Computed values

K2MoO4 (potassium molybdenum oxide) (Fd-3m, no. 227) was studied in r²SCAN, where its density ρ equals 3.24 g cm⁻³ and its atomisation energy per atom equals 4.91 eV atom⁻¹. When K2MoO4 (monoclinic, C2/m) is measured, the density is 3.105 g/cm³ (X-ray powder diffraction).
Within r²SCAN, CsZnAlF6 (Imma) is found to have a density ρ of 4.34 g cm⁻³, an energy relative to the most stable decomposition products of -39 meV/atom and an atomisation energy per atom of 4.56 eV atom⁻¹.
Within r²SCAN, SrN6 (Fd-3m, no. 227) is found to have a density ρ of 0.48 g cm⁻³, an energy relative to the most stable decomposition products of 218 meV/atom and an atomisation energy per atom of 4.42 eV atom⁻¹. As measured, SrN6 (Fddd) has a density of 2.73 g/cm³.
Within r²SCAN+U, SrCr2O4 (strontium chromium oxide) (P2/c, no. 13) is found to have a density ρ of 4.82 g cm⁻³ and an energy relative to the most stable decomposition products of 19 meV/atom.